First-principles data

Pt$_{2}$Ru$_{2}$GeSi$_{3}$ (space group Pm); MACE-MPA-0 (machine-learned potential); bulk modulus 176 GPa